ordered CdS0.5Se0.5 (P4/mmm, #123) | DFT (LDA) | cell length a: 3.867 Å | unit cell dimension c: 5.479 Å | volumetric mass density: 6.809 g cm⁻³ | mean nearest-neighbor separation: 2.734 Å
Co2SnBi intermetallic (P2_1, #4), P = 4 GPa | DFT-PBE | cell length a: 5.126 Å | lattice parameter b: 5.098 Å | unit cell dimension c: 5.282 Å | volumetric mass density: 10.90 g cm⁻³ | mean nearest-neighbor separation: 2.578 Å | ⟨d⟩ from the Sn site to its 13 NNs: 2.987 Å
niobium tin molybdenum sulfide Nb2SnMoS8, two-dimensional (2D) nanosheet, uniaxial strain εxx = +3.2%, x ∥ shortest lattice vector | DFT-PBE | cell length a: 6.939 Å | lattice parameter b: 11.74 Å | mean nearest-neighbor separation: 2.468 Å | thickness between the outermost atoms: 3.168 Å | shortest Mo nearest-neighbour distance: 2.420 Å | longest Mo–neighbour distance in the first coordination sphere: 2.489 Å
MnFePtNi5 intermetallic (P4/mmm, #123) | DFT-PBEsol | cell length a: 3.587 Å | unit cell dimension c: 7.103 Å | volumetric mass density: 10.89 g cm⁻³ | mean nearest-neighbor separation: 2.502 Å | shortest Mn nearest-neighbour distance: 2.491 Å | longest Mn–neighbour distance in the first coordination sphere: 2.536 Å
AlSbO4 (P3_121, #152), (0001) plane strained biaxially by -3% | DFT-PBE | cell length a: 5.174 Å | unit cell dimension c: 12.16 Å | volumetric mass density: 3.761 g cm⁻³ | mean nearest-neighbor separation: 1.791 Å | shortest Sb nearest-neighbour distance: 1.887 Å | longest Sb–neighbour distance in the first coordination sphere: 1.895 Å
gallium niobium oxide GaNbO4 (Cmmm, #65), (001) plane strained biaxially by +1.5% | DFT-PBE | cell length a: 6.645 Å | lattice parameter b: 6.902 Å | unit cell dimension c: 3.017 Å | volumetric mass density: 5.439 g cm⁻³ | mean nearest-neighbor separation: 1.996 Å | shortest O nearest-neighbour distance: 1.996 Å
ruthenium cobalt silicide RuCo3Si4 (R3, #146) | DFT-PBEsol | cell length a: 6.320 Å | unit cell dimension c: 7.798 Å | volumetric mass density: 7.207 g cm⁻³ | mean nearest-neighbor separation: 2.307 Å
vanadium tin sulfide VSnS4, two-dimensional (2D) nanosheet, uniaxial strain εyy = -1%, y in-plane and ⊥ shortest lattice vector | DFT-PBEsol | cell length a: 3.410 Å | lattice parameter b: 6.159 Å | mean nearest-neighbor separation: 2.393 Å | thickness between the outermost atoms: 2.881 Å | shortest S nearest-neighbour distance: 2.350 Å | longest S–neighbour distance in the first coordination sphere: 2.568 Å
HfZr2TiSi4 (Pmm2), at 12 GPa | DFT-r2SCAN | cell length a: 3.762 Å | lattice parameter b: 7.614 Å | unit cell dimension c: 4.353 Å | volumetric mass density: 6.940 g cm⁻³ | mean nearest-neighbor separation: 2.663 Å | shortest Hf nearest-neighbour distance: 2.713 Å
Sr3TiMoO7 (I4mm) | DFT-PBE | cell length a: 3.941 Å | unit cell dimension c: 20.81 Å | volumetric mass density: 5.330 g cm⁻³ | mean nearest-neighbor separation: 2.131 Å
Li2GaBC2 (P-6m2, #187) | DFT-PBEsol | cell length a: 3.110 Å | unit cell dimension c: 7.250 Å | volumetric mass density: 3.239 g cm⁻³ | mean nearest-neighbor separation: 2.007 Å
Mn2CoO3 (Immm) | DFT-PBEsol | cell length a: 3.040 Å | lattice parameter b: 4.287 Å | unit cell dimension c: 8.922 Å | volumetric mass density: 6.193 g cm⁻³ | mean nearest-neighbor separation: 2.119 Å | shortest Mn nearest-neighbour distance: 2.109 Å
tantalum cobalt germanide TaCo6Ge6 (P6/mmm, #191), [1-100] axis strained uniaxially by -1% | DFT-PBE | cell length a: 4.987 Å | unit cell dimension c: 7.766 Å | volumetric mass density: 9.573 g cm⁻³ | mean nearest-neighbor separation: 2.451 Å | shortest Ta nearest-neighbour distance: 2.602 Å | longest Ta–neighbour distance in the first coordination sphere: 3.174 Å
EuHoFeGe2 (C2/m) | PBE+U | cell length a: 10.82 Å | lattice parameter b: 4.268 Å | unit cell dimension c: 10.84 Å | lattice parameter β (conventional cell): 119.1 deg
hafnium tungsten niobium carbide HfWNbC3 (P-3m1, #164), P = 15 GPa | DFT-PBE | cell length a: 3.127 Å | unit cell dimension c: 15.38 Å | volumetric mass density: 12.53 g cm⁻³ | mean nearest-neighbor separation: 2.200 Å | ⟨d⟩ from the Nb site to its 6 NNs: 2.210 Å
ordered Zr0.5Ti0.5Cu (P4mm, #99), (001) plane strained biaxially by +0.5% | DFT-PBEsol | cell length a: 4.411 Å | unit cell dimension c: 9.524 Å | volumetric mass density: 7.155 g cm⁻³ | mean nearest-neighbor separation: 2.667 Å | shortest Cu nearest-neighbour distance: 2.586 Å | longest Cu–neighbour distance in the first coordination sphere: 3.203 Å
HfGeO4 (P-4m2, #115) | DFT-PBE | cell length a: 3.456 Å | unit cell dimension c: 5.493 Å | volumetric mass density: 7.975 g cm⁻³ | mean nearest-neighbor separation: 1.955 Å | shortest Ge nearest-neighbour distance: 1.928 Å | longest Ge–neighbour distance in the first coordination sphere: 1.928 Å
rubidium carbide RbC8 (Fddd, #70), P = 4 GPa | DFT-r2SCAN | cell length a: 4.931 Å | lattice parameter b: 8.541 Å | unit cell dimension c: 21.34 Å | volumetric mass density: 2.683 g cm⁻³ | mean nearest-neighbor separation: 1.598 Å | shortest Rb nearest-neighbour distance: 3.024 Å; vs expt.: RbC8 (Fddd): a = 4.95, c = 22.78 Å (on the paper's own axes)
NaPb3 intermetallic (Pm-3m, #221) | DFT-PBEsol | cell length a: 4.850 Å | volumetric mass density: 9.381 g cm⁻³ | mean nearest-neighbor separation: 3.430 Å; vs expt.: a = 4.87 Å (L1_2)
HfZrTi2N4 (Cm) | DFT-PBEsol | cell length a: 10.27 Å | lattice parameter b: 3.099 Å | unit cell dimension c: 5.380 Å | volumetric mass density: 8.302 g cm⁻³ | mean nearest-neighbor separation: 2.139 Å | lattice parameter β (conventional cell): 99.92 deg
BaIn2Al2 intermetallic (Imm2, #44) | DFT-PBEsol | cell length a: 4.724 Å | lattice parameter b: 4.737 Å | unit cell dimension c: 11.55 Å | volumetric mass density: 5.410 g cm⁻³ | mean nearest-neighbor separation: 2.907 Å | shortest Al nearest-neighbour distance: 2.707 Å
Hf2Ti3CN4 (C2/m, #12) | DFT (LDA) | cell length a: 9.667 Å | lattice parameter b: 4.322 Å | unit cell dimension c: 6.832 Å | volumetric mass density: 9.303 g cm⁻³ | mean nearest-neighbor separation: 2.133 Å | lattice parameter β (conventional cell): 134.7 deg
scandium aluminum indium nitride Sc2AlInN4 (Imma, #74), P = 6 GPa | DFT-PBEsol | cell length a: 6.241 Å | lattice parameter b: 8.736 Å | unit cell dimension c: 6.216 Å | volumetric mass density: 5.639 g cm⁻³ | mean nearest-neighbor separation: 2.150 Å | shortest N nearest-neighbour distance: 2.109 Å
magnesium sulfide MgS (P6_3mc, #186), (0001) plane strained biaxially by -2.4% | DFT (LDA) | cell length a: 3.877 Å | unit cell dimension c: 13.14 Å | volumetric mass density: 2.189 g cm⁻³ | mean nearest-neighbor separation: 2.400 Å | shortest Mg nearest-neighbour distance: 2.399 Å | longest Mg–neighbour distance in the first coordination sphere: 2.420 Å; vs expt.: unstrained MgS (cubic, Fm-3m): density 2.68 g/cm³ (298 K)